DFT results

Task: estimate the LAK with a full core hole on r²SCAN geometries result for an O atom (neighbours Ga at 1.89 Å (which has 4 O), Ga at 1.94 Å (5 O), Ga at 1.95 Å (4 O); 3.29 Å from the defect) at an O vacancy (charge +2; the missing O was bonded to 1 In and 2 Ga; nearest metals Ga at 2.1 Å, Ga at 2.3 Å, In at 3.2 Å, In at 3.4 Å and Ga at 3.5 Å) in amorphous In-Ga-Zn oxide (In:Ga:Zn = 1:2:1) (1 eV broadening, energy scale calibrated to ZnO's measured peak) (remark: such values missed their lab check; a learned potential made the glass; the structure isn't a minimum in HSE06; includes a lasting rearrangement of the glass).
Answer: onset of the O K-edge absorption (where the cross-section reaches 0.25 Mb) 532.53 eV, centroid of the O K-edge absorption (over 528 to 548 eV) 538.75 eV and peak energy of the O K-edge absorption (the only peak) 534.1 eV

Task: estimate the r²SCAN with a full core hole result for an O atom (neighbours Zn at 2.17 Å (which has 5 O), In at 2.27 Å (5 O), In at 2.28 Å (5 O), In at 2.30 Å (5 O), In at 2.31 Å (6 O); 2.33 Å from the defect) at an O vacancy (charge 0; the missing O was bonded to 3 In; nearest metals In at 1.7 Å, In at 2.3 Å, In at 2.5 Å, In at 3.0 Å and In at 3.2 Å) in amorphous indium zinc oxide with an atomic In:Zn ratio of 2:1 (broadening width 1 eV, energies corrected to reproduce the experimental peak in ZnO) (remark: such values missed their lab check; a learned potential made the glass; the structure isn't a minimum in HSE06).
Answer: onset of the O K-edge absorption (where the cross-section reaches 0.25 Mb) 531.41 eV, centroid of the O K-edge absorption (over 528 to 548 eV) 537.96 eV, peak energy of the O K-edge absorption (1st of 2 peaks) 533.5 eV and peak energy of the O K-edge absorption (2nd of 2 peaks) 541.7 eV

Q: What does r²SCAN with half a core hole give for an O atom (of a hydroxyl; neighbours Zn at 2.03 Å (which has 4 O), In at 2.24 Å (6 O), In at 2.26 Å (5 O); H at 1.011 Å; 1.01 Å from the defect) at interstitial H (charge +1; as a hydroxyl; nearest metals Zn at 2.3 Å, Zn at 2.4 Å, In at 2.5 Å, In at 2.7 Å and Zn at 2.9 Å) in amorphous indium zinc oxide with an atomic In:Zn ratio of 1:5 (broadening width 1 eV, energies corrected to reproduce the experimental peak in ZnO) (remark: such values missed their lab check; a learned potential made the glass)?
A: The onset of the O K-edge absorption (where the cross-section reaches 0.25 Mb) is 532.80 eV, the centroid of the O K-edge absorption (over 528 to 548 eV) is 540.08 eV, the peak energy of the O K-edge absorption (1st of 2 peaks) is 534.5 eV and the peak energy of the O K-edge absorption (2nd of 2 peaks) is 540.2 eV.

Q: What does r²SCAN with half a core hole give for an O atom (neighbours In at 2.08 Å (which has 6 O), In at 2.09 Å (5 O), In at 2.12 Å (6 O), In at 2.53 Å (7 O)) in amorphous indium zinc oxide with an atomic In:Zn ratio of 5:1 (undefected host, quenched structure no. 6, broadening width 1 eV, energies corrected to reproduce the experimental peak in ZnO) (remark: such values missed their lab check; a learned potential made the glass)?
A: The onset of the O K-edge absorption (where the cross-section reaches 0.25 Mb) is 531.26 eV, the centroid of the O K-edge absorption (over 528 to 548 eV) is 538.58 eV, the peak energy of the O K-edge absorption (1st of 2 peaks) is 533.4 eV and the peak energy of the O K-edge absorption (2nd of 2 peaks) is 538.1 eV.

Task: estimate the r²SCAN with half a core hole result for an O atom (neighbours Ga at 1.91 Å (which has 5 O), Ga at 1.97 Å (5 O), In at 2.12 Å (6 O)) in amorphous In-Ga-Zn-O (In:Ga:Zn = 1:4:1) (undefected host, quenched structure no. 8, broadening width 1 eV, energies corrected to reproduce the experimental peak in ZnO) (remark: such values missed their lab check; a learned potential made the glass).
Answer: onset of the O K-edge absorption (where the cross-section reaches 0.25 Mb) 532.15 eV, centroid of the O K-edge absorption (over 528 to 548 eV) 539.02 eV, peak energy of the O K-edge absorption (1st of 3 peaks) 534.2 eV, peak energy of the O K-edge absorption (2nd of 3 peaks) 537.8 eV and peak energy of the O K-edge absorption (3rd of 3 peaks) 541.7 eV

Q: What does LAK with a full core hole on r²SCAN geometries give for an O atom (neighbours Ga at 2.01 Å (which has 4 O), In at 2.17 Å (5 O), In at 2.19 Å (6 O), In at 2.22 Å (5 O); 1.63 Å from the defect) at an O vacancy (charge +2; the missing O was bonded to 4 In; nearest metals In at 2.1 Å, In at 2.2 Å, In at 2.2 Å, In at 2.2 Å and Ga at 3.4 Å) in amorphous indium gallium oxide with an atomic In:Ga ratio of 1:1 (broadening width 1 eV, energies corrected to reproduce the experimental peak in ZnO) (remark: such values missed their lab check; a learned potential made the glass)?
A: The onset of the O K-edge absorption (where the cross-section reaches 0.25 Mb) is 532.05 eV, the centroid of the O K-edge absorption (over 528 to 548 eV) is 538.23 eV, the peak energy of the O K-edge absorption (1st of 4 peaks) is 533.7 eV, the peak energy of the O K-edge absorption (2nd of 4 peaks) is 536.8 eV, the peak energy of the O K-edge absorption (3rd of 4 peaks) is 541.3 eV and the peak energy of the O K-edge absorption (4th of 4 peaks) is 546.6 eV.

Task: estimate the LAK with a full core hole on r²SCAN geometries result for an O atom (neighbours Ga at 1.82 Å (which has 4 O), Zn at 1.88 Å (3 O), In at 2.54 Å (4 O); 3.37 Å from the defect) at an O vacancy (charge 0; the missing O was bonded to 2 In and 1 Ga; nearest metals In at 1.5 Å, Ga at 1.9 Å, Zn at 3.0 Å, In at 3.1 Å and Ga at 3.4 Å) in reduced-density amorphous InGaZnO₄ (ρ = 4.75 g cm⁻³) (broadening width 1 eV, energies corrected to reproduce the experimental peak in ZnO) (remark: such values missed their lab check; a learned potential made the glass; includes a lasting rearrangement of the glass).
Answer: onset of the O K-edge absorption (where the cross-section reaches 0.25 Mb) 530.94 eV, centroid of the O K-edge absorption (over 528 to 548 eV) 538.32 eV, peak energy of the O K-edge absorption (1st of 3 peaks) 533.7 eV, peak energy of the O K-edge absorption (2nd of 3 peaks) 541.8 eV and peak energy of the O K-edge absorption (3rd of 3 peaks) 545.6 eV

Task: estimate the r²SCAN with a full core hole result for the O atom (of those within 4 Å) whose 1s level changes most at an O vacancy (charge 0) in amorphous In-Ga-Zn-O (In:Ga:Zn = 1:1:4) (remark: such values missed their lab check; a learned potential made the glass; some sites may ionize in a larger cell; some sites include a lasting rearrangement of the glass).
Answer: onset of the O K-edge absorption (where the cross-section reaches 0.25 Mb, with 1 eV broadening, calibrated to ZnO's measured peak, mean over the 3 sites where it's bonded to 1 In, 1 Ga and 2 Zn) 531.78 eV, onset of the O K-edge absorption (where the cross-section reaches 0.25 Mb, with 1 eV broadening, calibrated to ZnO's measured peak, mean over the 5 sites where it's bonded to 4 Zn) 531.88 eV, centroid of the O K-edge absorption (over 528 to 548 eV, with 1 eV broadening, calibrated to ZnO's measured peak, mean over 25 sites) 538.54 eV, centroid of the O K-edge absorption (over 528 to 548 eV, with 1 eV broadening, calibrated to ZnO's measured peak, lowest of 25 sites) 537.85 eV, centroid of the O K-edge absorption (over 528 to 548 eV, with 1 eV broadening, calibrated to ZnO's measured peak, highest of 25 sites) 538.83 eV and scatter (1σ) of the centroid of the O K-edge absorption (over 25 sites) 0.23 eV

Task: estimate the r²SCAN with half a core hole result for an O atom (neighbours Ga at 1.87 Å (which has 4 O), Ga at 1.91 Å (4 O), Ga at 1.92 Å (3 O); 3.22 Å from the defect) at an O vacancy (charge 0; the missing O was bonded to 3 Ga; nearest metals Ga at 1.4 Å, Ga at 1.7 Å, Ga at 2.5 Å, Ga at 3.3 Å and Ga at 3.4 Å) in amorphous Ga₂O₃ (a-Ga₂O₃) (broadening width 1 eV, energies corrected to reproduce the experimental peak in ZnO) (remark: such values missed their lab check; a learned potential made the glass).
Answer: onset of the O K-edge absorption (where the cross-section reaches 0.25 Mb) 532.36 eV, centroid of the O K-edge absorption (over 528 to 548 eV) 539.29 eV, peak energy of the O K-edge absorption (1st of 3 peaks) 535.6 eV, peak energy of the O K-edge absorption (2nd of 3 peaks) 538.3 eV and peak energy of the O K-edge absorption (3rd of 3 peaks) 546.0 eV

Task: estimate the r²SCAN with half a core hole result for an O atom (neighbours Ga at 1.83 Å (which has 4 O), Ga at 1.87 Å (4 O), Zn at 2.00 Å (4 O)) in amorphous gallium zinc oxide with an atomic Ga:Zn ratio of 2:1 (undefected host, quenched structure no. 5, broadening width 1 eV, energies corrected to reproduce the experimental peak in ZnO) (remark: such values missed their lab check; a learned potential made the glass).
Answer: onset of the O K-edge absorption (where the cross-section reaches 0.25 Mb) 532.75 eV, centroid of the O K-edge absorption (over 528 to 548 eV) 538.96 eV, peak energy of the O K-edge absorption (1st of 4 peaks) 536.0 eV, peak energy of the O K-edge absorption (2nd of 4 peaks) 537.8 eV, peak energy of the O K-edge absorption (3rd of 4 peaks) 540.7 eV and peak energy of the O K-edge absorption (4th of 4 peaks) 545.9 eV

Q: What does r²SCAN with a full core hole give for an O atom (neighbours Zn at 2.00 Å (which has 4 O), In at 2.14 Å (5 O), In at 2.15 Å (5 O), In at 2.36 Å (6 O)) in amorphous In-Ga-Zn oxide (In:Ga:Zn = 4:1:1) (defect-free, quenched sample 6, 1 eV broadening, energy scale calibrated to ZnO's measured peak) (remark: such values missed their lab check; a learned potential made the glass)?
A: The onset of the O K-edge absorption (where the cross-section reaches 0.25 Mb) is 531.81 eV, the centroid of the O K-edge absorption (over 528 to 548 eV) is 537.93 eV, the peak energy of the O K-edge absorption (1st of 2 peaks) is 534.1 eV and the peak energy of the O K-edge absorption (2nd of 2 peaks) is 537.9 eV.

Task: estimate the r²SCAN with a full core hole result for an O atom (neighbours Zn at 1.89 Å (which has 3 O), Ga at 1.91 Å (5 O), Ga at 1.94 Å (6 O)) in amorphous gallium zinc oxide with an atomic Ga:Zn ratio of 5:1 (undefected host, quenched structure no. 6, broadening width 1 eV, energies corrected to reproduce the experimental peak in ZnO) (remark: such values missed their lab check; a learned potential made the glass).
Answer: onset of the O K-edge absorption (where the cross-section reaches 0.25 Mb) 532.12 eV, centroid of the O K-edge absorption (over 528 to 548 eV) 538.88 eV, peak energy of the O K-edge absorption (1st of 4 peaks) 534.0 eV, peak energy of the O K-edge absorption (2nd of 4 peaks) 537.1 eV, peak energy of the O K-edge absorption (3rd of 4 peaks) 540.3 eV and peak energy of the O K-edge absorption (4th of 4 peaks) 546.9 eV

Q: What does LAK with a full core hole on r²SCAN geometries give for an O atom (neighbours Ga at 1.79 Å (which has 4 O), Ga at 1.82 Å (4 O); 3.7 Å from the defect) at an O vacancy (charge +2; the missing O was bonded to 4 Ga; nearest metals Ga at 2.2 Å, Ga at 2.2 Å, Ga at 2.5 Å, Ga at 2.7 Å and Ga at 3.5 Å) in amorphous In-Ga oxide (In:Ga = 1:5) (1 eV broadening, energy scale calibrated to ZnO's measured peak) (remark: such values missed their lab check; a learned potential made the glass)?
A: The onset of the O K-edge absorption (where the cross-section reaches 0.25 Mb) is 531.62 eV, the centroid of the O K-edge absorption (over 528 to 548 eV) is 538.31 eV, the peak energy of the O K-edge absorption (1st of 4 peaks) is 535.0 eV, the peak energy of the O K-edge absorption (2nd of 4 peaks) is 538.9 eV, the peak energy of the O K-edge absorption (3rd of 4 peaks) is 543.1 eV and the peak energy of the O K-edge absorption (4th of 4 peaks) is 546.5 eV.

Q: What does LAK with a full core hole on r²SCAN geometries give for an O atom (neighbours Ga at 1.81 Å (which has 4 O), Ga at 1.97 Å (6 O), In at 2.16 Å (6 O)) in amorphous In-Ga-Zn-O (In:Ga:Zn = 2:3:1) (undefected host, quenched structure no. 4, broadening width 1 eV, energies corrected to reproduce the experimental peak in ZnO) (remark: such values missed their lab check; a learned potential made the glass)?
A: The onset of the O K-edge absorption (where the cross-section reaches 0.25 Mb) is 532.16 eV, the centroid of the O K-edge absorption (over 528 to 548 eV) is 538.63 eV, the peak energy of the O K-edge absorption (1st of 2 peaks) is 534.9 eV and the peak energy of the O K-edge absorption (2nd of 2 peaks) is 538.6 eV.

Task: estimate the r²SCAN with half a core hole result for an O atom (neighbours Ga at 1.82 Å (which has 4 O), Zn at 1.97 Å (5 O), In at 2.13 Å (6 O)) in amorphous In-Ga-Zn oxide (In:Ga:Zn = 3:2:1) (defect-free, quenched sample 2, 1 eV broadening, energy scale calibrated to ZnO's measured peak) (remark: such values missed their lab check; a learned potential made the glass).
Answer: onset of the O K-edge absorption (where the cross-section reaches 0.25 Mb) 532.21 eV, centroid of the O K-edge absorption (over 528 to 548 eV) 538.71 eV, peak energy of the O K-edge absorption (1st of 2 peaks) 535.6 eV and peak energy of the O K-edge absorption (2nd of 2 peaks) 538.2 eV

Task: estimate the r²SCAN with a full core hole result for an O atom (neighbours Ga at 1.84 Å (which has 4 O), In at 2.01 Å (4 O), In at 2.31 Å (6 O)) in amorphous In-Ga-Zn-O (In:Ga:Zn = 2:1:3) (undefected host, quenched structure no. 6, broadening width 1 eV, energies corrected to reproduce the experimental peak in ZnO) (remark: such values missed their lab check; a learned potential made the glass).
Answer: onset of the O K-edge absorption (where the cross-section reaches 0.25 Mb) 531.12 eV, centroid of the O K-edge absorption (over 528 to 548 eV) 538.62 eV, peak energy of the O K-edge absorption (1st of 2 peaks) 534.2 eV and peak energy of the O K-edge absorption (2nd of 2 peaks) 545.9 eV